DFT results

PBEsol predicts that Ni7Pt2 [P-62m] has a lowest ω_opt(Γ) (< 0 if imaginary) of 46.45 cm^-1.